Computed values

Compound & Space group & Case & Theory & Remark & Result & measured \\
\hline
CdSnO2 & P4/nmm & at 1.5 GPa & LDA & - & orientationally averaged effective hole mass (harmonic average) 0.840 mₑ & - \\
Ca$_{3}$PH$_{3}$ & Pm$\bar{3}$m & - & PBE & - & orientationally averaged effective hole mass (harmonic average) 1.587 mₑ & - \\
C & Ia-3 & - & PBEsol & - & orientationally averaged effective hole mass (harmonic average) 0.484 mₑ & C (diamond, Fd-3m): hole mass = 0.75 m_e (298 K) \\
InGaP$_{2}$ & R3m & under biaxial strain of -1% in the (0001) plane & PBE & - & orientationally averaged effective hole mass (harmonic average) 0.169 mₑ; energy relative to the unstrained structure 2.274 meV per atom; mean in-plane stress σ$_{∥}$ (positive = tensile) -1.506 GPa & - \\
HfZrTiO$_{6}$ & Imm2 & - & r²SCAN & doubtful & orientationally averaged effective hole mass (harmonic average) 0.672 mₑ & - \\
Cs$_{2}$Pt$_{3}$S$_{2}$Se$_{2}$ & Fmm2 & ε$_{biax}$ = +2% in the (001) plane, all other strains zero & PBE & - & orientationally averaged effective hole mass (harmonic average) 1.376 mₑ; energy relative to the unstrained structure 6.311 meV per atom; mean in-plane stress σ$_{∥}$ (positive = tensile) 1.606 GPa & - \\
NaLiTaNbO$_{6}$ & R3 & - & GLLB-SC & - & orientationally averaged effective hole mass (harmonic average) 4.327 mₑ & - \\
YSc$_{3}$Al$_{2}$N$_{6}$ & C2 & under biaxial strain of -2% in the (001) plane & PBE & - & orientationally averaged effective hole mass (harmonic average) 0.425 mₑ; energy relative to the unstrained structure 13.54 meV per atom; mean in-plane stress σ$_{∥}$ (positive = tensile) -10.05 GPa & - \\
Sr2HfTiO6 & Amm2 & - & revPBE & doubtful & orientationally averaged effective hole mass (harmonic average) 1.394 mₑ & - \\
Sn$_{2}$GeSe$_{6}$ & P$\bar{3}$1m & - & TASK & - & orientationally averaged effective hole mass (harmonic average) 0.434 mₑ & - \\
SiBr4 & P21/c & +1.5% biaxial strain in the (100) plane, other dimensions held & r2SCAN+D3(BJ) & - & orientationally averaged effective hole mass (harmonic average) 2.304 mₑ; energy relative to the unstrained structure 0.533 meV per atom; mean in-plane stress σ$_{∥}$ (positive = tensile) 0.227 GPa & - \\
GeSi$_{7}$C$_{8}$ & Pm & - & r²SCAN & - & orientationally averaged effective hole mass (harmonic average) 0.651 mₑ & - \\
Al$_{2}$B$_{3}$N$_{5}$ & C2 & - & PBEsol & - & orientationally averaged effective hole mass (harmonic average) 0.641 mₑ & - \\
Ba$_{3}$HfTi$_{2}$O$_{9}$ & P4/mmm & - & r²SCAN & doubtful & orientationally averaged effective hole mass (harmonic average) 1.246 mₑ & - \\
Y$_{3}$AlO$_{6}$ & Cm & ε$_{biax}$ = +2.4% in the (001) plane, all other strains zero & PBE & doubtful & orientationally averaged effective hole mass (harmonic average) 3.916 mₑ & - \\
Si$_{3}$CO$_{8}$ & C2 & under biaxial strain of +0.75% in the (001) plane & PBEsol & - & orientationally averaged effective hole mass (harmonic average) 2.213 mₑ; energy relative to the unstrained structure 0.411 meV per atom; mean in-plane stress σ$_{∥}$ (positive = tensile) 0.731 GPa & - \\
Ge$_{2}$SSe & P2$_{1}$/m & - & GLLB-SC & - & orientationally averaged effective hole mass (harmonic average) 0.529 mₑ & - \\
Sn$_{2}$PtS$_{5}$Se & P3m1 & uniaxial strain ε = -0.5% along [0001] & PBE+D3(BJ) & doubtful & orientationally averaged effective hole mass (harmonic average) 1.188 mₑ & - \\
KCdF$_{3}$ & Pm$\bar{3}$m & fixed KZnF$_{3}$ cell & RPBE & doubtful & orientationally averaged effective hole mass (harmonic average) 0.922 mₑ & - \\
GeSc2Se2Te2 & I-4m2 & -2% biaxial strain in the (001) plane & PBE & doubtful: the gap is so narrow that the bands may be inverted & orientationally averaged effective hole mass (harmonic average) 0.208 mₑ & - \\
Na$_{2}$Cd$_{3}$Se$_{4}$ & P$\bar{4}$3m & - & optB88-vdW & - & orientationally averaged effective hole mass (harmonic average) 0.291 mₑ & - \\
In$_{3}$Al$_{3}$P$_{5}$As & Pmm2 & - & r²SCAN & - & orientationally averaged effective hole mass (harmonic average) 0.298 mₑ & - \\
NaCuS & P4/nmm & under biaxial strain of +3% in the (001) plane & r²SCAN & - & orientationally averaged effective hole mass (harmonic average) 0.552 mₑ; energy relative to the unstrained structure 8.095 meV per atom; mean in-plane stress σ$_{∥}$ (positive = tensile) 2.538 GPa & - \\
Y$_{3}$In$_{2}$N$_{5}$ & R$\bar{3}$m & - & PBE & - & orientationally averaged effective hole mass (harmonic average) 0.603 mₑ; Voigt–Reuss–Hill shear modulus 81.73 GPa; Young's modulus E in the Hill approximation 209.0 GPa; c$_{11}$ 303.1 GPa; c$_{12}$ 97.92 GPa & - \\